First-principles data

Calculations on ZnRuNiSc [F-43m] with DFT (r2SCAN) yield a 3d orbital population per Zn atom (occupied states) of 9.9 and an E_F-referenced center of mass of the occupied Zn 3d partial DOS of -6.77 eV.
Calculations on RbLaGeC4N8 [I-4] with DFT (r2SCAN) yield an effective mass of holes in the a–b plane of 2.1 m_e and a hole effective mass along [001] of 1.1 m_e.
With DFT (r2SCAN), we obtain for FeMn3S4 [P-43m] a Curie-Weiss temperature θ_CW of -1600 K.
Calculations on Ta2Ni2Zn [P4/mbm] with DFT (r2SCAN) yield a Ni–Ni nearest-neighbor distance of 2.39 Å, a NN Ta–Ni separation of 2.47 Å and a NN Ni–Zn separation of 2.64 Å.